2H-WSe2 [P63/mmc], N on Se's site next to a vacancy of Se, 2H polytype, at the measured lattice, charge +1, C3v symmetry, local vibrational mode: the 2nd highest of 2 by DFT-r2SCAN → share of the mode's kinetic energy (on the defect's N) 0.81, share of the mode's kinetic energy (on a W 1.94 Å from the defect's N) 0.06, share of the mode's kinetic energy (on a W 1.95 Å from the defect's N, the higher in share of 2 such) 0.06, share of the mode's kinetic energy (on a W 1.95 Å from the defect's N, the lower in share of 2 such) 0.06, angle of the motion from the c axis (for the defect's N) 0 degrees
thermal ALD of Ni2Si on Ni-terminated δ-Ni2Si(100) (axes b < a < c) from Ni(PF3)4, then SiHCl3, then H2, doses: 10 Pa for 2 s then 100 Pa for 10 s then 100 Pa for 10 s, with 5 s purges by a mean-field microkinetic model on optB88-vdW//rev-vdW-DF2 (worse than guessing on published processes) (remark: this model missed its lab check; growth from the precursor alone may be false; unlimited, CVD-like growth from an endless supply of gas; not yet steady) → net Ni growth per cycle (200 °C) 0.83 atoms/nm², net Si growth per cycle (200 °C) 0.42 atoms/nm², net Ni growth per cycle (300 °C) 0.74 atoms/nm², net Si growth per cycle (300 °C) 0.37 atoms/nm², net Ni growth per cycle (400 °C) 0.82 atoms/nm², net Si growth per cycle (400 °C) 0.41 atoms/nm²
β-Si₃N₄, Mg dopant on a Si site complexed with a C dopant on a Si site, charge -1, spin 1/2, about C1 symmetry, nucleus: Si with 4 N at 1.70 to 1.75 Å, 1.7 Å from the atom with the most spin by DD-PBE0 on HSE06 geometries (remark: the isotropic part lacks core polarization) → isotropic ²⁹Si hyperfine coupling a 27.1 MHz, axial ²⁹Si hyperfine coupling b (A∥ = a + 2b) -0.96 MHz
AlHCl* → AlH* + Cl* on D0₂₃-ZrAl₃(110), Al-terminated by RPBE//rev-vdW-DF2 → activation barrier from the adsorbed reactant 0.31 eV